DFT results

Formula; Space group; System; Method; Remark; Result
Mg–Hg pair (neutral atoms, isolated); -; spin-polarized (unrestricted), lowest state found; scalar-relativistic r2SCAN; spin-contaminated, so the true ground state's may differ; net number of unpaired spins (1.1 Å apart) 2
baddeleyite-type hafnium(IV) oxide; -; Mn interstitial; DD-RSH-CAM; "a lower state may be missing; this method missed its lab check on levels"; "zero phonon line (electron capture at charge +3) 3.51 eV; relaxation energy (electron capture at charge +3) 1.20 eV; mean phonon energy (electron capture at charge +3) 65 meV; lower bound on the Huang Rhys factor (electron capture at charge +3) 18.5; classical barrier to nonradiative capture (electron capture at charge +3) 1.11 eV; emission peak if radiative (electron capture at charge +3) 2.31 eV"
gas-phase dissociative ionization e⁻ + SiI(OMe)3 → Si(OMe)3 + I⁺ + 2 e⁻; -; -; PBE0-D3(BJ)//ωB97X-D3(BJ); not checked against measurements; thermochemical threshold energy at 0 K 13.93 eV
Mo(C6H6)2(ads) on bare α-phase MoO3(010); -; coverage 0.77 × 10¹⁴ cm⁻², molecular state; r2SCAN+rVV10; "the gap nearly closes, so it's sensitive to the cell and method; at best metastable, as a reacted form is lower in r2SCAN+rVV10"; "net Bader charge on the adsorbate 0.97 e; vacuum level shift on adsorption -3.17 eV; magnitude of the adsorbate's Hirshfeld spin moment 0.90 μB"
gas-phase reaction Al(CH3CH(CH2)CH3)2(CH3) → Al(CH3CH(CH2)CH3)(CH3CHCH2)(CH3) + CH3; -; -; ωB97M(2)//PBE0-D3(BJ); not checked against measurements; reaction enthalpy at 298 K 327.4 kJ/mol
silicon–carbon bond scission by the HF2⁻ ion in water for SiC or SiCO modeled as the cluster Si(OH)3-CH2SiH3; -; with 2 extra explicit water molecules and 1 M etchant, via an associative route; PBE0-D3(BJ)/SMD//B3LYP-D4; this method missed its lab check; "Gibbs energy of the reactant complex relative to the separated reactants (25 °C) 3.5 kJ/mol; Gibbs energy of the first transition state relative to the separated reactants (Si-F forms, 25 °C) 59.1 kJ/mol; Gibbs energy of the intermediate relative to the separated reactants (adduct, 25 °C) 38.0 kJ/mol; Gibbs energy of the second transition state relative to the separated reactants (Si-C breaks and H transfer, 25 °C) 145.5 kJ/mol; Gibbs energy of the product complex relative to the separated reactants (25 °C) -77.6 kJ/mol"
lone W adatom on the Al-alloyed Ta(110) surface, with Al in 25% of top-layer sites; -; -; RPBE; "not checked against measurements; the added element's arrangement is assumed"; "hopping diffusion barrier in the easiest direction 1.422 eV; barrier for exchange with a surface atom 1.419 eV"
a-InGaO (In:Ga = 3:1); -; Ga atom (bonded to 4 O at 1.78 to 1.88 Å), undefected host, quenched structure no. 4; LAK on r2SCAN geometries; "such values missed their lab check; a learned potential made the glass"; quadrupole coupling C_Q of ⁷¹Ga 28.0 MHz
ZnF2(110); -; reaction Zn(NH3)* + NH3(g) → Zn(NH3)2* at a top Zn atom (originally bonded to 5 F), 1.65 nm² cell; r2SCAN+rVV10; "not checked against measurements; a state may be metastable"; reaction energy of the ligand's uptake -0.28 eV
3C-carborundum; F-43m; interstitial Al diffusion, path: the lowest for long-range travel, charge +3; r²SCAN; not checked against measurements; "migration barrier 3.05 eV; migration volume (positive if pressure raises the barrier) 1.7 Å³; slope of the migration barrier with tensile biaxial strain in the (001) plane -33 meV/%; slope of the migration barrier with tensile strain under uniaxial stress along [110] (minimum over orientations) -62 meV/%; slope of the migration barrier with tensile strain under uniaxial stress along [110] (maximum over orientations) 26 meV/%"
underdense amorphous InGaZnO4 of density 5.53 g/cm³; -; Ga atom (bonded to 4 O at 1.83 to 1.85 Å), undefected host, quenched structure no. 3; LAK on r2SCAN geometries; "such values missed their lab check; a learned potential made the glass"; quadrupole coupling C_Q of ⁷¹Ga -7.3 MHz
pristine Ru(0001); -; reaction CoCp(CO)2 → Co(C5H5)(CO)* + CO* (CoCp(CO)2 = dicarbonyl(cyclopentadienyl)cobalt), 1.01 nm² supercell, gas pressure 10 Pa; transition-state theory on rev-vdW-DF2//r2SCAN+rVV10; "this method missed its lab check on sticking probabilities; an upper limit; no saddle was found"; "log10 of the net rate per site in s⁻¹, ignoring competing reactions (150 °C) 4.3; log10 of the net rate per site in s⁻¹, ignoring competing reactions (250 °C) 4.2; log10 of the net rate per site in s⁻¹, ignoring competing reactions (350 °C) 4.2; log10 of the net rate per site in s⁻¹, ignoring competing reactions (450 °C) 4.2"